Simulation summary

When Ge–Si bond cleavage in GeH(SiH3)(OH)-SiH3 (a cluster model of SiGe) by aqueous F⁻ in the presence of NH4⁺ (3 extra explicit H2O, [preassociated etchant] = 1 M, direct route, no adduct) is calculated with PBE0-D3(BJ)/SMD//B3LYP-D4 (remark: this method missed its lab check; no saddle was found, so a constrained structure stands in for it), the ΔG‡ of the first step (concerted Ge–F formation and Ge–Si cleavage) measured from the separated reactants at 25 °C is 136.2 kJ mol⁻¹. When the aqueous reaction CH3C(O)OOH + SiF3(SiH2SiH3) → CH3COOH + SiF3(OSiH2SiH3) (undissociated molecules at 1 mol/L in pure water, no explicit solvent) is calculated with r²SCAN-D4/SMD//B3LYP-D4 (remark: checked against only a few measurements), the Gibbs free energy change for the reaction at 25 °C is -510.8 kJ mol⁻¹. We ran ωB97X-D3(BJ) on the gas-phase protolysis BBr3 + CH3C(O)OH → BBr2OC(CH3)(O) + HBr and found that its length of the newly formed B–O bond in the first product is 1.35 Å, its Mayer bond order of the new B-O bond in the first product is 1.43, its q_B (Hirshfeld, product 1) is 0.18 e, its H-Br distance (new bond, second product) is 1.42 Å and its H–Br Mayer bond order in the second product (new bond) is 0.99. When a Sc_Hf-Ti_Hf pair in monoclinic HfO2 (charge 0, spin 1/2, about C1 symmetry, nucleus: Sc with 7 O at 2.12 to 2.32 Å, part of the defect, 2.19 Å from the atom with the most spin) is calculated with DFT-HSE06 (remark: a lower, rearranged state exists), the N↑ − N↓ in the atom's Voronoi cell is -0.008 electrons, the atomic s spin population ρ_s (PAW sphere) is -0.001 electrons, the PAW-sphere p spin population of the atom is -0.002 electrons and the d-projected spin magnetization within the atom's PAW sphere is -0.008 electrons.